First-principles data

the La-Zn-Al compound La2Zn3Al (Cm) was studied in SG4, where its density of states N(E) averaged over approximately EF ± 0.2 eV equals 0.620 states/eV per atom.